Task: estimate the r²SCAN+rVV10 result for the (11-20) surface of Ca3Au4 (R-3).
Answer: work function 3.45 eV

Task: estimate the r²SCAN result for PrTc4Si2 (praseodymium technetium silicide) (#65).
Answer: energy of formation -0.54 eV per atom

Q: What does r²SCAN+U give for K4CuTeO6 (P-1)?
A: The highest vibration at Γ, without the longitudinal shift is 636 cm⁻¹, the share of the strongest infrared line in the strength of all is 15 %, the strength of the strongest infrared line is 763 km/mol per formula unit and the strength per volume of all the infrared lines is 28.69 km/mol per Å³.

Q: What does phonons at Γ and the response to a field (r²SCAN) give for CaBi2Ta2O9 (Cmc21)?
A: The static permittivity, as AMSET was given it is 60.0 and the polar phonon's effective energy is 58 meV.